First-principles data

Formula, Space group, Case, Method, Remark, Result
monoclinic ZrO₂, P2₁/c, "Ti_Zr–Si_Zr pair, charge state 0", DFT-r2SCAN, -, Bader charge on a single O atom at 2.8 Å from the defect centre -1.51 e; Bader charge on a single O atom at 2.9 Å from the defect centre -1.30 e; Bader charge on a single O atom at 3.2 Å from the defect centre -1.29 e; Bader charge on a single Zr atom at 3.2 Å from the defect centre 2.66 e; Bader charge on a single O atom at 3.5 Å from the defect centre -1.32 e; Bader charge on a single O atom at 4.0 Å from the defect centre -1.30 e
am-HfO₂ with a surface OH concentration of 6.7 per nm², -, "surface O atom (bonded to H and 2 Hf, and to Zr of the adsorbate; 1.1 Å below the adsorbate-free surface's top heavy atom) beside the adsorbed product of the step O-H* + Zr(NMe2)4 → O-Zr(NMe2)3* + HNMe2, adsorption density 0.84 nm⁻²", r²SCAN on r²SCAN+rVV10 geometries, "one small patch, and a learned potential made the glass; the product may have lower forms", ground-state q_Bader(O) -1.36 e; atoms-in-molecules (AIM) charge on O with the core vacancy present and its charge counted -0.84 e
(101)-oriented α-cristobalite SiO₂ with a single-silanol surface concentration of 4.9 × 10¹⁴ cm⁻², -, "O atom (in H3O2Si; bonded to O and Si) of the adsorbed product of the step O-SiH3* + H2O2 → O-SiH2(OOH)* + H2 (earlier: SiH3(NiPr2) binds at O-H and loses NiPr2 as HNiPr2), adsorption density 0.61 nm⁻²", r²SCAN on r²SCAN+rVV10 geometries, the product may have lower forms, ground-state q_Bader(O) -0.81 e